First-principles data

Q: What does DFT-PBEsol give for ordered LiMg0.5Hg0.5F3 (space group R3)?
A: The Debye characteristic temperature from elastic data is 317.1 K.

Task: estimate the HISS result for RbKLiP (space group P63mc) (remark: doubtful: it relaxed to a cell whose proportions differ from the given one's by over 8%).
Answer: Debye characteristic temperature from elastic data 184.2 K

Q: What does PET-OMAD-S (machine-learned potential) give for ordered In0.4Ga0.4Al0.2P (space group Imm2)?
A: The Debye characteristic temperature from elastic data is 349.5 K.

Q: What does DFT-PBEsol give for In2SeBr4 (space group I4/mmm)?
A: The Debye characteristic temperature from elastic data is 129.5 K.

Q: What does PET-MAD-S 1.6+D3(BJ) (machine-learned potential) give for ordered Cs0.5Rb0.5Li2P (space group Pmm2)?
A: The Debye characteristic temperature from elastic data is 271.4 K.

Q: What does DFT-PBEsol give for SrCdOTe (space group P63mc)?
A: The Debye characteristic temperature from elastic data is 217.5 K.

Task: estimate the PET-OMat-S (machine-learned potential) result for SrAl2S2Se2 (space group Cccm).
Answer: Debye characteristic temperature from elastic data 271.9 K

Q: What does DFT-PBEsol give for KIrS2 (space group R3m)?
A: The Debye characteristic temperature from elastic data is 311.4 K.